LAK gives NbMoN2 [P-3m1] a density of electronic states g(E) within roughly 0.2 eV on either side of the Fermi level of 0.375 states/eV per atom and a Fermi-surface average of vF of 6.274 10⁵ m/s. PBE+D3(BJ) gives Sn2CS2 [I4/mmm] a density of electronic states g(E) within roughly 0.2 eV on either side of the Fermi level of 0.281 states/eV per atom. PBEsol predicts that Sr2CoMoO6 [Fm-3m] (at 2 GPa) (remark: doubtful) has a density of electronic states g(E) within roughly 0.2 eV on either side of the Fermi level of 0.389 states/eV per atom and a DOS spin polarization near EF of -90.17 %. LDA+SOC gives Sr3Hg [Fm-3m] a density of electronic states g(E) within roughly 0.2 eV on either side of the Fermi level of 0.971 states/eV per atom and a Fermi-surface average of vF of 2.717 10⁵ m/s. PBE gives NbPt2Se6 [C2/m] a density of electronic states g(E) within roughly 0.2 eV on either side of the Fermi level of 0.610 states/eV per atom. LDA gives NbWO4 [I-4m2] a density of electronic states g(E) within roughly 0.2 eV on either side of the Fermi level of 0.229 states/eV per atom. PBE gives a sheet of SnSTe (+1% biaxial strain in its plane) a density of electronic states g(E) within roughly 0.2 eV on either side of the Fermi level of 0.232 states/eV per atom, an E(ε) − E(0) of 1.485 meV/atom and an average in-plane stress (tensile positive) of 1.212 N/m. PBE+D3(BJ) predicts that B2 MgLa [Pm-3m] (-3% biaxial strain in the (001) plane, other dimensions held) has a density of electronic states g(E) within roughly 0.2 eV on either side of the Fermi level of 0.939 states/eV per atom, a Fermi-surface average of vF of 4.124 10⁵ m/s and a mean in-plane stress σ∥ (positive = tensile) of -2.721 GPa.